Calculated properties

the Σ59 (7-13)[11-2] symmetric tilt grain boundary in rock-salt ZrN
functional: PBEsol + Landauer transport
remark: the same calculation in r2SCAN missed its lab check on pure metals' clean boundaries
specific resistance: 1.48 fΩ m²
mean electron reflection probability: 62.1 %
Landauer conductance per area: 0.4181 ×10¹⁵ S/m²

the L12 Al3Sc(111) / 8.1 S atoms per nm² / L12 Al3Sc(111) junction, listed from the bottom up, close-packed rows parallel, the two leads aligned
functional: PBEsol + Landauer transport
remark: the same calculation in r2SCAN missed its lab check on sharp joins of pure metals; an idealized interface
specific resistance: 2.13 fΩ m²
mean electron reflection probability: 53.6 %
Landauer conductance per area: 0.2512 ×10¹⁵ S/m²

junction of (001)-oriented rock-salt TaC with (111)-oriented face-centered cubic copper, stacking from bottom to top, 5:9 coincidence cell, strain ≤ 1%, close-packed rows rotated by 16° from one crystal to the next
functional: PBEsol + SOC + Landauer transport
remark: the same calculation in r2SCAN missed its lab check on sharp joins of pure metals; an idealized interface
specific resistance: 1.38 fΩ m²
mean electron reflection probability (incident from the lower TaC): 55.0 %
mean electron reflection probability (incident from the upper Cu): 62.0 %
Landauer conductance per area: 0.4226 ×10¹⁵ S/m²

the asymmetric 54.0° grain boundary (-2 -11 8)/(-4 -1 2) (Σ63) in fluorite CoSi2
functional: r²SCAN + Landauer transport
remark: this method missed its lab check on pure metals' clean boundaries; may depend on the cell's size
specific resistance: 2.22 fΩ m²
mean electron reflection probability (incident from the (-2 -11 8) grain): 64.0 %
mean electron reflection probability (incident from the (-4 -1 2) grain): 64.1 %
Landauer conductance per area: 0.2886 ×10¹⁵ S/m²

Σ13 (31-40)[0001] symmetric tilt grain boundary in hcp Re
functional: PBEsol + SOC + Landauer transport
remark: the same calculation in r2SCAN missed its lab check
specific resistance: 1.85 fΩ m²
mean electron reflection probability: 63.9 %
Landauer conductance per area: 0.3447 ×10¹⁵ S/m²

bcc Mo(110) / Hf-terminated CuAl2-type Hf2Si(110) junction, stacking listed from the bottom, 10:3 coincidence supercell, up to 1% strain, close-packed rows aligned
functional: r²SCAN + Landauer transport
remark: this method missed its lab check on sharp joins of pure metals; an idealized interface; it has moments that may be an artifact; a lower structure may exist
specific resistance: 4.73 fΩ m²
mean electron reflection probability (incident from the lower Mo): 87.3 %
mean electron reflection probability (incident from the upper Hf2Si): 48.6 %
Landauer conductance per area: 0.1436 ×10¹⁵ S/m²

fcc Cu(111)/bcc Ta(110)/fcc Cu(111) trilayer with a spacer 4 atomic planes thick, written from the bottom layer up, lattice-matched with 14:10:14 surface cells, strains up to 2.1%, close-packed rows misoriented by 9° at the lower interface and 9° at the upper, upper lead a twin of the lower
functional: PBEsol + Landauer transport
remark: the same calculation in r2SCAN missed its lab check on sharp joins of pure metals; an idealized interface
specific resistance: 1.27 fΩ m²
mean electron reflection probability: 58.7 %
Landauer conductance per area: 0.4610 ×10¹⁵ S/m²

(110)_bcc//(111)_fcc Ta/Al interphase boundary, stacking from bottom to top, 5:6 coincidence cell, strain ≤ 2.3%, close-packed rows rotated by 19° from one crystal to the next
functional: PBEsol + SOC + Landauer transport
remark: the same calculation in r2SCAN missed its lab check; an idealized interface
specific resistance: 1.01 fΩ m²
mean electron reflection probability (incident from the lower Ta): 64.4 %
mean electron reflection probability (incident from the upper Al): 59.3 %
Landauer conductance per area: 0.6152 ×10¹⁵ S/m²

L12 Al3Sc(111) / Si-terminated fluorite CoSi2(111) junction, stacking from bottom to top, 3:7 coincidence cell, strain ≤ 0.3%, close-packed rows rotated by 11° from one crystal to the next
functional: LAK + Landauer transport
remark: the same calculation in r2SCAN missed its lab check on sharp joins of pure metals; an idealized interface
specific resistance: 2.04 fΩ m²
mean electron reflection probability (incident from the lower Al3Sc): 48.4 %
mean electron reflection probability (incident from the upper CoSi2): 65.5 %
Landauer conductance per area: 0.2797 ×10¹⁵ S/m²

asymmetric 33.6° grain boundary (-2 -13 5)/(-3 -3 2) (Σ33) in bcc W
functional: PBEsol + Landauer transport
remark: the same calculation in r2SCAN missed its lab check
specific resistance: 1.25 fΩ m²
mean electron reflection probability (incident from the (-2 -13 5) grain): 54.6 %
mean electron reflection probability (incident from the (-3 -3 2) grain): 53.3 %
Landauer conductance per area: 0.4308 ×10¹⁵ S/m²

Σ39 (752)[-111] symmetric tilt grain boundary in CsCl-type RhAl
functional: PBEsol + Landauer transport
remark: the same calculation in r2SCAN missed its lab check on pure metals' clean boundaries
specific resistance: 4.62 fΩ m²
mean electron reflection probability: 66.6 %
Landauer conductance per area: 0.1441 ×10¹⁵ S/m²

the hcp Ru(0001) / CsCl-type RuSi(110) junction, listed from the bottom up, matched at 15:8 surface cells, strained by up to 0.8%, close-packed rows parallel
functional: PBEsol + Landauer transport
remark: the same calculation in r2SCAN missed its lab check on sharp joins of pure metals; an idealized interface
specific resistance: 4.21 fΩ m²
mean electron reflection probability (incident from the lower Ru): 89.4 %
mean electron reflection probability (incident from the upper RuSi): 59.2 %
Landauer conductance per area: 0.1765 ×10¹⁵ S/m²